Within LAK ΔSCF on r2SCAN geometries, an O atom (neighbours In at 2.06 Å (which has 6 O), In at 2.06 Å (6 O), In at 2.13 Å (6 O); 3.76 Å from the defect) at interstitial H (charge -1; as H on metal; nearest metals Ga at 1.5 Å, In at 2.3 Å, Ga at 3.4 Å, Ga at 3.7 Å and Zn at 3.8 Å) in amorphous 3:2:1 indium-gallium-zinc oxide (remark: not checked against measurements; a learned potential made the glass; usually not the lowest form at this charge; includes a lasting rearrangement of the glass; without the cell's charged background, about 0.2 eV higher per unit of positive charge) is found to have an O 1s core-level binding energy shift relative to the O average in the defect-free film of -0.88 eV.
the gas-phase oxidative addition of CH$_{3}$CH$_{2}$I to Pt(CH$_{3}$)$_{2}$(CO) to form Pt(C$_{2}$H$_{5}$)(CH$_{3}$)$_{2}$I(CO) was studied in r2SCAN-D4//ωB97X-D3(BJ) (remark: the same calculation in ωB97M-V missed its lab check on transition metals' reaction enthalpies; the path may end in a higher isomer of the product), where its ΔH of reaction at 298 K equals -88.4 kJ/mol.
Within HSE06, the Co$_\text{i}$–Zn$_\text{Si}$ pair in silicon-I (charge 0, spin 1/2, about Cs symmetry) (remark: the ground state is unsure; may be spin-contaminated) is found to have a spin population summed over all Co atoms of 1.71 electrons, a spin population summed over all Si atoms of -0.65 electrons and a spin population summed over all Zn atoms of -0.06 electrons.
Within B3LYP-D4/C-PCM with no outer waters, [Zn(C$_{7}$H$_{4}$O$_{3}$)(H$_{2}$O)$_{4}$] dissolved in water (octahedral, singlet, ligand bound by 1 carboxyl O and 1 phenolic O; ligand, in any protonation state: salicylate) is found to have an O-H bond distance (most positive H) of 0.971 Å, a zero-point energy of 506.4 kJ/mol and a CN_Zn of 6.
W at the Ir(111)/TaN(0001) coincidence interface with Ta-terminated WC-type TaN (one solute atom per 1.02 nm², matched at 16:13 surface cells, rotated by 13.9°, TaN strained by 2.7% and 2.7%) was studied in RPBE (remark: the same calculation in r2SCAN missed its lab check; an idealized interface, with no sites tried inside the TaN; the conductor would break within itself first), where its change in Griffith work of interfacial separation per solute atom (Rice-Wang, negative if embrittling), solute on the TaN fracture surface equals 2.32 eV.
Within HSE06, W$_\text{Al}$ in wurtzite aluminum nitride (charge +2, spin 1/2, about Cs symmetry, nucleus: Al with 4 N at 1.85 to 1.94 Å, 3.21 Å from the atom with the most spin, mean of 2 alike) (remark: the isotropic part lacks core polarization) is found to have a principal ²⁷Al hyperfine coupling of smallest magnitude of 20.9 MHz, an intermediate-magnitude principal component of A(²⁷Al) of 21.2 MHz and a largest-magnitude principal value of the ²⁷Al hyperfine tensor of 27.6 MHz.
Within r2SCAN, rhodium diffusion by exchange with a vacancy in hexagonal ruthenium in P6$_{3}$/mmc, No. 194 (on Ru's site, paired with a vacancy of Ru) is found to have a rhodium Bader net charge in the minimum-energy state of -0.23 e, a local magnetic moment on Rh in the most stable configuration of 0 μ_B, a relaxation volume in the lowest-energy state of -4.0 Å^3 and a shortest Rh-Ru distance in the lowest-energy state of 2.64 Å.
Within rev-vdW-DF2, SiH$_{2}$Cl$_{2}$ adsorbed on Si-terminated NbSi$_{2}$(10$\bar{1}$2) precovered with 6.5 Br per nm² (1.53 nm² cell) (remark: this method missed its lab check on clean surfaces; the surface itself rearranges; an adsorbed state may be short-lived) is found to have an adsorption energy E$_{ads}$ (negative = bound) of -0.34 eV.
Within HSE06 on r2SCAN geometries, cubic SrTiO$_{3}$ (Pm-3m) with a 12.5% Y fraction on the Sr sublattice (2.1×10²¹ cm⁻³) (periodic array of neutral dopants, at the undoped r2SCAN lattice, no spin-orbit coupling) (remark: this method missed its lab check; forms that distort the whole host were lower) is found to have an E$_{F}$ − E$_{V}$ of 3.723 eV, an optical m* for n-type carriers of 0.736 mₑ and an unscreened free-carrier plasma energy of 1.98 eV.
Within rev-vdW-DF2//r2SCAN+rVV10, the removal of one surface atom as SiO(g) on asymmetric-dimer Si$_{0.5}$Ge$_{0.5}$(100)-p(2×2) dosed from the pristine state to 13.1 adsorbed O per nm² (1.23 nm² cell) (remark: not checked against measurements; a rebuilt layer, which a real surface needn't reach; an upper bound; one random arrangement of the alloy) is found to have an E$_{rem}$, lowest value among the sites found, any ligands sourced from the surface of 4.63 eV.
Within ωB97M-V//ωB97X-D3(BJ), the reactant complex of the gas-phase protolysis MoCp2Cl2 + HI → MoCpCl2I + CpH (singlet) (remark: not checked against measurements) is found to have an enthalpy change from the free reactants at 298 K of -32.9 kJ/mol.
Within PBEsol, the band of the antisymmetric Hf-Cl stretch of Cl bonded to Hf and Ti (one mode per cell) at the reacting site after the step HfCl4 → HfCl3* + Cl* on bare TiN(100) (1.2 nm² cell) (remark: such values missed their lab check in r2SCAN+rVV10; the product may have lower forms) is found to have a harmonic wavenumber of 352 cm^-1.
a shorted MIM capacitor with a wurtzite Al$_{0.67}$Sc$_{0.33}$N(0001) dielectric and Mo(110) electrodes (8 cation planes thick, ordered alloy with zigzag chains of the rarer cation, at +1% biaxial strain, bcc Mo strained to fit the film, abrupt single-domain model, at the interface that the polarization points toward) was studied in r2SCAN+rVV10 (remark: not checked against measurements), where its vertical distance between the outermost film cations and the electrode's surface plane equals 2.57 Å, its first-layer buckling of the electrode equals 0.37 Å, its Bader charge per unit area of the electrode half nearer the interface equals -3.07 e/nm², its average net Bader charge of the outermost N in the film equals -2.21 e and its maximum protrusion of film nitrogen beyond the film's outermost cations equals -0.33 Å.
The reaction Si-O + HCl → Si-Cl + H-O of one molecule with one Si-O bond in SiO$_{2}$ (amorphous, low density) (at one 1.62 Å bond picked as typical, with the attacked Si bonded to 4 O, and the leaving O to 2 Si at an angle of 129° to the bond) was studied in PBE0-D3(BJ) on r2SCAN+rVV10 geometries (remark: barely checked against measurements; the glass is a bond-switching model; probably about 0.2 eV too low, to judge by coupled cluster on molecules), where its E(TS) − E(free molecule) − E(empty glass) equals 1.59 eV and its transition-state energy above the molecule's lowest state beside the bond equals 1.86 eV.
Within ωB97X-D3(BJ), the first-order saddle point along the gas-phase oxidative-addition pathway from RhCl(PF3) + SiHCl3 to RhH(SiCl3)Cl(PF3) (triplet path, step 2 of 2) is found to have an abs(ν$_{imag}$) of 371 cm^-1, a sum of Hirshfeld charges on the atoms of the first reactant of 0.08 e and an integrated spin density on the atoms of reactant 1 of 1.61.
Ge-H bond cleavage in GeH$_{3}$-H by HF in the presence of H$_{3}$O⁺ in water (3 further explicit waters, etchant at 1 mol/L, its parts already together, direct path with no adduct) was studied in ωB97M-V/SMD//B3LYP-D4 (remark: this method missed its lab check), where its ΔE$_{el}$(separated reactants → reactant complex) equals -14.4 kJ/mol, its E$_{rel}$(TS) vs. separated reactants, Ge-F forming, Ge-H breaking, 3 H transferred equals 91.3 kJ/mol and its electronic energy ΔE of the product complex referenced to the free reactants equals -21.9 kJ/mol.